Calculated properties

wurtzite ZnO, Mg–vacancy complex (MgZn–VZn), charge -1, spin 1/2, about Cs symmetry, nucleus: Zn with 4 O at 1.96 to 1.99 Å, 4.81 Å from the atom with the most spin, mean of 2 alike by r2SCAN on HSE06 geometries (remark: the sign means little, as η is near 1) -> quadrupole coupling eQVzz/h of ⁶⁷Zn -2.85 MHz
InGaZnO4 (P2/m), F–Li complex (FO–LiZn), Ga and Zn ordered in rows, charge +2, spin 1, on the O site with 3 In and 1 Zn at a mean 2.12 Å, about C1 symmetry, nucleus: Zn with 4 O at 1.93 to 1.99 Å, 2.55 Å from the atom with the most spin by r2SCAN on HSE06 geometries -> quadrupole coupling eQVzz/h of ⁶⁷Zn -6.01 MHz, net spin on the atom (in its Voronoi cell) 0.022 electrons